Simulation summary

Ca2Sb2S5 (P2_1/c), Sb vacancy (V_Sb), Wyckoff position 4e (0.12, 0.74, 0.57), at the chemical potential limit most favorable to the defect
functional: r2SCAN+rVV10 with HSE06 band edges
formation energy with Fermi level at valence band top (charge +2): 1.27 eV
formation energy with Fermi level at valence band top (charge +1): 1.01 eV
formation energy with Fermi level at valence band top (charge 0): 1.90 eV
formation energy with Fermi level at valence band top (charge -1): 2.24 eV
formation energy with Fermi level at valence band top (charge -2): 3.09 eV
formation energy with Fermi level at valence band top (charge -3): 4.40 eV

MgGa2Se2S2 (R-3m), S vacancy
functional: r2SCAN+rVV10 with HSE06 band edges
remark: further charges may be stable
emission width at 300 K (electron capture at charge +1): 0.53 eV

Sr2GeO4 (P2_1/c)
functional: r2SCAN meta-GGA
volume: 15 Å³/atom

Ag2Al2SeS3 (C2), F at the Se position (F_Se)
functional: r2SCAN with HSE06 band edges
emission width at 300 K (hole capture at charge -1): 0.44 eV

r-TiAl2, Al vacancy hopping, path: the easiest that leads in all three directions
functional: r2SCAN on a learned potential's paths
migration barrier in all three directions: 1.65 eV

HfSnS3 (Pnma), Nb at the Hf position (Nb_Hf)
functional: r2SCAN+rVV10 with HSE06 band edges
emission width at 300 K (hole capture at charge 0): 0.30 eV

Bi2Se3 (C2/m), interstitial H
functional: HSE06 hybrid DFT
transition level above valence band (+1/0): 0.84 eV
transition level below conduction band (+1/0): 0.00 eV

Mg3Nb2O8 (Cmce), Nb interstitial (Nb_i)
functional: HSE06 hybrid DFT
transition level above valence band (0/-1): 5.14 eV
transition level below conduction band (0/-1): 0.97 eV
transition level above valence band (-1/-2): 5.39 eV
transition level below conduction band (-1/-2): 0.72 eV
transition level above valence band (-2/-3): 5.78 eV
transition level below conduction band (-2/-3): 0.33 eV